Computed values

[DFT-r2SCAN] La5Ge5Si2 (C2/m, monoclinic): median-to-maximum ratio of the plasma frequencies along the three principal axes = 0.92, solar absorptance αs (flat surface) = 46 %, luminous transmittance in daylight (10 nm film) = 23 %, −Re(ε)/Im(ε) at a wavelength of 800 nm = 0.00, 800 nm reflectivity = 53 %, reflectance difference between polarizations at 800 nm = 12 points
[DFT-r2SCAN] Ti4Pd15Au (P4/mmm, tetragonal): E_f = -0.57 eV/atom
[r²SCAN+rVV10] PrGaTe2(011) slab (P21/m, monoclinic) (remark: 4f levels left out): VBM depth below vacuum = 4.79 eV
[phonons at Γ and the response to a field (r²SCAN)] chalcopyrite ZnSiAs2 (I-42d), temperature: 600, bands: hse06, carriers: holes, doping: 19: static relative permittivity supplied to AMSET = 12.6, effective polar phonon frequency in energy units = 35 meV
[DFT-r2SCAN] Er3Cu2Ga3 (Cmcm): intraband plasma energy at the r2SCAN level = 3.30 eV, ρ(300 K) for 8 nm × 8 nm wire from r2SCAN = 38.5 micro-ohm cm, electrical resistivity due to phonon scattering at 77 K, calculated with Ziman's formula and the r2SCAN functional = 9.25 micro-ohm cm, τ_Drude (300 K, r2SCAN) = 9.5 fs, r2SCAN relative temperature coefficient of the electron-phonon resistivity, d(ln ρ)/dT, at 300 K = 0.348 % per K, ρ_max/ρ_min over crystal directions in r2SCAN = 2.73
[DFT-r2SCAN] Mg5Ag2 (Ibam, orthorhombic): bulk modulus = 53 GPa
[phonons at Γ and the response to a field (r²SCAN+rVV10)] CdIn2GeN4 (I-42m): static relative permittivity supplied to AMSET = 12.9, effective polar phonon frequency in energy units = 68 meV
[DFT-HSE06] La7Nb3W4O30 (R3, rhombohedral): net magnetization = 0.00 Bohr magnetons per atom